Calculated properties

Task: estimate the HSE result for NASICON-type Hf₂Na₄Ge₃O₁₂.
Answer: calculated bandgap energy 5.53 eV

Task: estimate the r²SCAN result for Ag₂Mg₇Ca₃ in R-3m, no. 166.
Answer: interband ε2 at 3 eV 4.7 and interband ε2 at 5 eV 2.7

Task: estimate the r²SCAN+rVV10 shifted to the HSE06 gap result for Cs2Er2PaS6 in C2/m.
Answer: long-wavelength refractive index 2.10, high-frequency dielectric constant ε∞ 4.41, 589 nm refractive index 2.33, long-wavelength birefringence 0.136, birefringence (λ = 589 nm) 0.368 and direct absorption onset at α = 1 μm⁻¹ 1.99 eV

Task: estimate the r²SCAN result for Ga₅Mg₆ in C2/m, no. 12.
Answer: plasma energy ħω_p 5.87 eV, root mean square (RMS) electron velocity on the Fermi surface 8.76 ×10⁵ m/s, ρλ 13.8 ×10⁻¹⁶ Ω m², lowest free-carrier plasma energy 5.22 eV, Drude plasma energy (maximum over directions) 6.72 eV and ρλ along the most favorable axis 11.4 ×10⁻¹⁶ Ω m²

Q: What does r²SCAN+rVV10 shifted to the HSE06 gap give for Be₂BaCl₆ in C2/c, no. 15?
A: The direct absorption onset at α = 1 μm⁻¹ is 6.64 eV, the calculated absorption edge offset above Eg is 0.41 eV, the direct absorption onset at α = 10 μm⁻¹ is 7.23 eV, the α_direct at λ = 589 nm is 0.00 per μm and the ideal solar cell efficiency η (thickness L = 0.5 μm, direct absorption) is 0.0 %.

Q: What does r²SCAN give for InHf₃ in Pm-3m, no. 221?
A: The ε1 at 633 nm is -10 and the ε2 at 633 nm is 23.

Task: estimate the r²SCAN result for Ag3Zn in P63/mmc.
Answer: modulus of rigidity (G) 23.4 GPa, E-modulus 65.3 GPa, ν 0.40, density 9.81 g/cm3, modulus of hydrostatic compression 105 GPa and AU 1.1

Q: What does GW (G0W0@r²SCAN) give for V₂ZnO₄ in I4₁/a, no. 88?
A: The calculated bandgap energy is 1.26 eV.